[LDA] Nb2Mn4GeSi in #123 (remark: doubtful: it includes the strain energy of another functional's geometry): enthalpy of formation = -0.22 eV per atom
[PBEsol] La6Cu2ZnAg3 in I4mm: enthalpy of formation = -0.18 eV per atom
[MACE-MPA-0 (machine-learned potential)] HfZrPd12In2 in I4/mmm: enthalpy of formation = -0.68 eV per atom
[rVV10] Ti2VReS8 in #44: enthalpy of formation = -1.07 eV per atom
[PBEsol] RuPt2AgAu4 in R-3m: enthalpy of formation = 0.22 eV per atom
[RPA@PBEsol] MnAg3 in #221 (remark: not the ground state; doubtful: it includes the strain energy of another functional's geometry): enthalpy of formation = 0.07 eV per atom
[OFR2] PtNi7 in P-6m2 (remark: doubtful: it includes the strain energy of another functional's geometry): enthalpy of formation = 0.01 eV per atom
[MACE-MPA-0 (machine-learned potential)] Y2TiMoCSi2 in #1: enthalpy of formation = -0.64 eV per atom